Simulation summary

According to r2SCAN+rVV10, polar orthorhombic (Pca21) HfO2 with La on 6.25% of the cation sites and compensating vacancies on 1.56% of the O sites (clamped to the polar phase's (111) plane at 0% biaxial strain, in its own lowest orientation, one quasi-random Hf30La2O63 cell) (remark: not checked against measurements) has a total energy difference with respect to the Pca2_1 ferroelectric film of 0.0 meV per formula unit.